r2SCAN+rVV10 gives the band of the C-H stretch of CH3 bonded to C (the 2nd highest in wavenumber of 3 such; one mode per cell) at the reacting site after the step Cu(acac)2 → Cu(acac)* + acac* on clean (0001) surface of ruthenium (lateral cell size 1.0 nm²) (remark: not checked against measurements; the product may have lower forms) an I<sub>IR</sub> per cell (E ⊥ surface) of 1.1 km/mol.
HSE06 ΔSCF on r2SCAN geometries gives a Ga atom (neighbours O at 1.82, 1.83, 1.85 and 1.88 Å; nearest metal Zn at 2.76 Å; 3.68 Å from the defect) at interstitial H (charge +1; as a hydroxyl; nearest metals Ga at 2.4 Å, Ga at 2.4 Å, Zn at 2.4 Å, Ga at 2.8 Å and Zn at 3.1 Å) in a-InGaZnO (In:Ga:Zn = 1:4:1) (remark: not checked against measurements; a learned potential made the glass; without the cell's charged background, about 0.2 eV higher per unit of positive charge) a gallium 2p core-level binding energy minus its mean value in the film without defects of 0.23 eV.
transition-state theory on RPBE predicts that a lone Mo adatom on the Bi-alloyed Co(0001) surface, with Bi in 25% of top-layer sites (remark: not checked against measurements; the adatom is metastable, as it's lower once it enters or rearranges the surface; a lower route may have been missed; the added element's arrangement is assumed; the prefactor is assumed, and may be tenfold off) has an adatom-surface atom exchange rate per path at 25 °C of 88 s⁻¹, an adatom-surface atom exchange rate per path at 100 °C of 11000 s⁻¹, an adatom-surface atom exchange rate per path at 250 °C of 2.6e+06 s⁻¹ and an adatom-surface atom exchange rate per path at 400 °C of 5.5e+07 s⁻¹.
hybrid DFT (HSE06) gives the In<sub>Hf</sub>–Lu<sub>Hf</sub> pair in baddeleyite-type hafnium dioxide (spin magnetic moments of 1 and 0 μB in charge states -1 and -2, respectively, metastable in charge state -2) (remark: one charge is never the lowest (negative U); the pair isn't bound at some charges; such values missed their lab check) an effective phonon energy at charge -1, -1/-2 configuration coordinate of 26 meV, a ΔE<sub>rel</sub> at q = -2, initial geometry q = -1 of 1.26 eV, a mean number of phonons emitted (Huang–Rhys factor) on relaxing in charge state -2 from the charge -1 geometry of 38, an effective phonon energy at charge -2, -1/-2 configuration coordinate of 28 meV and a free-to-bound emission linewidth at 0 K (electron capture in charge state -1) of 0.53 eV.
HISS predicts that the Pb<sub>Mg</sub> defect in periclase (magnesia) (total magnetic moment 0 μB for q = +2 and 1 μB for q = +1) (remark: such values missed their lab check) has a ΔE<sub>rel</sub> at q = +2, initial geometry q = +1 of 1.55 eV, a mean number of phonons emitted (Huang–Rhys factor) on relaxing in charge state +2 from the charge +1 geometry of 18, an effective phonon energy at charge +2, +2/+1 configuration coordinate of 83 meV, a ΔE<sub>rel</sub> at q = +1, initial geometry q = +2 of 1.66 eV, a mean number of phonons emitted (Huang–Rhys factor) on relaxing in charge state +1 from the charge +2 geometry of 20 and an effective phonon energy at charge +1, +2/+1 configuration coordinate of 82 meV.
r2SCAN+rVV10 predicts that polar orthorhombic (Pca21) Hf0.5Zr0.5O2 with Al on 12.5% of the cation sites and compensating vacancies on 3.12% of the O sites ((111) film at 0% biaxial strain, one quasi-random Hf14Zr14Al4O62 cell, uniform polarization reversal through the tetragonal structure) (remark: not checked against measurements; the polar phase is strongly distorted; a more distorted form of the stress-free polar phase is lower; the tetragonal structure is distorted; the reversed state isn't stable) has an E<sub>b</sub> to reach the tetragonal phase of 4.2 meV per formula unit.
LAK on r2SCAN geometries predicts that cubic ZnS (F-43m) with Cl on 3.12% of the S sites (8.0×10²⁰ cm⁻³) (periodic array of neutral dopants, at the undoped r2SCAN lattice, no spin-orbit coupling) (remark: not checked against measurements) has a calculated E<sub>C</sub> − E<sub>V</sub> of the undoped host of 3.193 eV.
r2SCAN+rVV10 gives the reaction SnCl3* + H* → SnCl2* + HCl(g) (elimination from an adsorbed fragment; the group's Cl leaves with the other site's H, and its Sn atom bonds to that site) at two bonded surface atoms (Ge-SnCl3 and Ge-H) on otherwise H-covered Si(110) (1.25 nm² cell) a change in slab dipole per cell along the outward normal from before to after the step, once any volatile product has left of 0.16 e Å.
DFT (r2SCAN) gives an O atom (bonded to 2 In and 2 Zn; 3.02 Å from the defect) at an O vacancy with one H 2.9 Å away (charge -1; as H on metal; the missing O was bonded to 2 Ga and 1 Zn; the metals nearest to the vacant site are In at 2.1 Å, In at 2.1 Å, Zn at 2.2 Å, Zn at 3.3 Å and Ga at 3.4 Å) in a-InGaZnO (In:Ga:Zn = 2:1:2) (remark: not checked against measurements; a learned potential made the glass; it may ionize in a larger cell; metals trap two of the electrons, and in HSE06 such forms are almost never as stable as charge +1; includes a lasting rearrangement of the glass; without the cell's charged background, about 0.2 eV higher per unit of positive charge; with the core hole its sign may differ) an initial-state ΔBE(O 1s) vs. the O mean in the defect-free film of -0.21 eV and an initial-state O 1s core-level shift (CLS) from the same atom's binding energy in the pristine structure of 0.05 eV.
DFT (r2SCAN) predicts that the V<sub>Si</sub>–H<sub>i</sub> pair in α-quartz silicon dioxide (spin magnetic moments of 1 and 0 μB in charge states 0 and -1, respectively, metastable in charge state -1) (remark: such values missed their lab check) has a free-to-bound emission linewidth at 0 K (electron capture in charge state 0) of 0.56 eV.
r2SCAN-D4//ωB97X-D3(BJ) gives the vapor-phase oxidative addition (OA) step Rh(CH<sub>2</sub>CHCH<sub>2</sub>)(CO)<sub>2</sub> + HBr → RhH(CH<sub>2</sub>CHCH<sub>2</sub>)Br(CO)<sub>2</sub> (remark: the same calculation in ωB97M-V missed its lab check on activation energies) a ΔH‡ (298 K, singlet path, vs. separated reactants) of 29.5 kJ/mol.
r2SCAN+rVV10 on rev-vdW-DF2 geometries gives an ordered monolayer of the thiol C18H38S (R-SH → RS* + H*, R = octadecyl, H* on a surface anion) on unpassivated (110) face of rutile-structured GeO<sub>2</sub> (remark: this kind of calculation missed its lab check; sensitive to the slab's thickness; at one density or more, not every molecule is bonded to the surface; at one density or more, protons moved, so the layer isn't quite the equation's product) a grafting density giving the lowest per-molecule energy (of 2.8, 3.74 and 4.2) of 2.80 molecules/nm².
DD-PBE0 on HSE06 geometries predicts that the Ca<sub>Ga</sub>–F<sub>O</sub> pair in beta-gallia (charge +1, spin 1/2, on the O site with 3 Ga at a mean 1.91 Å and the Ga site with 6 O at a mean 2.00 Å, about C1 symmetry, nucleus: Ga with 6 O at 1.94 to 2.08 Å, 4.4 Å from the atom with the most spin) has a ⁶⁹Ga quadrupolar coupling constant C<sub>Q</sub> of 12.0 MHz and a local spin population from Voronoi analysis of 0.000 electrons.
HSE06 on r2SCAN geometries gives an In atom (bonded to 6 O; 3.81 Å from the defect) at an O vacancy holding one H (charge +1; as H on metal; the missing O was bonded to 2 In and 2 Zn; nearest metals Zn at 1.9 Å, In at 2.2 Å, In at 2.3 Å, Zn at 2.7 Å and In at 3.8 Å) in indium zinc oxide (amorphous, 5 In per 1 Zn) (remark: such values missed their lab check, which had only other elements; a learned potential made the glass; the sign means little, as η is near 1) a C_Q(¹¹⁵In) of -194 MHz.
optB88-vdW//rev-vdW-DF2 predicts that O* + NH<sub>2</sub>* → OH* + NH* on Al-terminated Ni<sub>2</sub>Al<sub>3</sub>(10-11) (remark: the same calculation in rev-vdW-DF2 missed its lab check) has an activation barrier with respect to the separately adsorbed reactants of 1.18 eV.
CCSD(T) with a fixed core hole on r2SCAN+rVV10 geometries predicts that an Al atom (bonded to Cl) of gaseous aluminium monochloride (AlCl) (isolated molecular species) (remark: its lab check passed, but lacked some of these elements) has an Al 2p3/2 chemical shift referenced to the aluminum atom bonded to 3 Cl in the free AlCl<sub>3</sub> molecule of -0.98 eV.